Computed values

- monolayer WSeS stacked on monolayer PtS₂: r2SCAN+rVV10 with HSE06 band edges E_c(WSeS) - E_c(PtS₂) 0.251 eV
- monolayer HfSeS stacked on monolayer WSe₂: r2SCAN+rVV10 with HSE06 band edges E_c(HfSeS) - E_c(WSe₂) -1.195 eV
- monolayer ZrSeS stacked on monolayer Sb₂Te₃: r2SCAN+rVV10 with HSE06 band edges E_c(ZrSeS) - E_c(Sb₂Te₃) -0.243 eV
- monolayer MgAl₂Se₄ stacked on monolayer WS₂: r2SCAN+rVV10 with HSE06 band edges E_c(MgAl₂Se₄) - E_c(WS₂) 0.533 eV
- monolayer PtSSe stacked on monolayer MoSe₂: r2SCAN+rVV10 with HSE06 band edges E_c(PtSSe) - E_c(MoSe₂) -0.038 eV
- monolayer In2Se3-oct stacked on monolayer SiH: r2SCAN+rVV10 with HSE06 band edges (remark: unreliable, as it has next to no gap) E_c(In₂Se₃-oct) - E_c(SiH) -2.582 eV
- PtSTe on WSi2N4: r2SCAN+rVV10 with HSE06 band edges E_c(PtSTe) - E_c(WSi₂N₄) -0.718 eV
- monolayer WTeSe stacked on monolayer MoSe₂: r2SCAN+rVV10 with HSE06 band edges E_c(WTeSe) - E_c(MoSe₂) -0.099 eV
- monolayer MoTe₂ stacked on monolayer ZrNCl: r2SCAN+rVV10 with HSE06 band edges E_c(MoTe₂) - E_c(ZrNCl) 0.861 eV
- PtS2 on HfSeS: r2SCAN+rVV10 with HSE06 band edges E_c(PtS₂) - E_c(HfSeS) 0.454 eV
- monolayer MoSSe stacked on monolayer PtSeS: r2SCAN+rVV10 with HSE06 band edges E_c(MoSSe) - E_c(PtSeS) 0.862 eV
- monolayer MoTeS stacked on monolayer WTeSe: r2SCAN+rVV10 with HSE06 band edges E_c(MoTeS) - E_c(WTeSe) -0.773 eV
- WTe2 on WSSe: r2SCAN+rVV10 with HSE06 band edges E_c(WTe₂) - E_c(WSSe) -0.257 eV
- PdSe2 on MoTeS: r2SCAN+rVV10 with HSE06 band edges E_c(PdSe₂) - E_c(MoTeS) 0.963 eV
- monolayer ZrSSe stacked on monolayer WSSe: r2SCAN+rVV10 with HSE06 band edges E_c(ZrSSe) - E_c(WSSe) -1.575 eV
- monolayer PdS₂ stacked on monolayer MoTeSe: r2SCAN+rVV10 with HSE06 band edges E_c(PdS₂) - E_c(MoTeSe) 0.170 eV
- monolayer MoₓW₁₋ₓSe₂ (x = 0.25) stacked on monolayer MoSeS: r2SCAN+rVV10 with HSE06 band edges E_c(Mo₀.₂₅W₀.₇₅Se₂) - E_c(MoSeS) 0.731 eV
- monolayer MoSi₂N₄ stacked on monolayer MoₓW₁₋ₓTe₂ (x = 0.25): r2SCAN+rVV10 with HSE06 band edges E_c(MoSi₂N₄) - E_c(Mo₀.₂₅W₀.₇₅Te₂) -0.043 eV
- Mo0.5W0.5S2 on MoTeSe: r2SCAN+rVV10 with HSE06 band edges E_c(Mo₀.₅W₀.₅S₂) - E_c(MoTeSe) 0.160 eV
- monolayer WTeS stacked on monolayer MoₓW₁₋ₓTe₂ (x = 0.5): r2SCAN+rVV10 with HSE06 band edges E_c(WTeS) - E_c(Mo₀.₅W₀.₅Te₂) -0.665 eV
- monolayer GaGeTe stacked on monolayer PtSeS: r2SCAN+rVV10 with HSE06 band edges E_c(GaGeTe) - E_c(PtSeS) 0.732 eV
- monolayer MoTeSe stacked on monolayer PtSSe: r2SCAN+rVV10 with HSE06 band edges E_c(MoTeSe) - E_c(PtSSe) -0.255 eV
- monolayer HfSeS stacked on monolayer WSeS: r2SCAN+rVV10 with HSE06 band edges E_c(HfSeS) - E_c(WSeS) -0.725 eV
- monolayer SnSe₂ stacked on monolayer WTe₂: r2SCAN+rVV10 with HSE06 band edges (remark: unreliable, as it has next to no gap) E_c(SnSe₂) - E_c(WTe₂) -1.146 eV